Simulation summary

InAl2GaAs2Sb2 (space group Pm) was studied in PBEsol, where its min. optical phonon freq. at Γ (imag. as negative) equals 38.23 1/cm. Within PBEsol, TaIrRhZn intermetallic (space group I4̄m2) (+0.75% strain applied along the [001] axis) is found to have a density of states within about 0.2 eV of the Fermi energy of 0.306 states/eV per atom, a Fermi-surface average of v_F of 7.047 10⁵ m/s, an energy difference ΔE with respect to the unstrained lattice of 0.499 meV/atom and a σ_uniaxial (tensile > 0) of 1.259 GPa.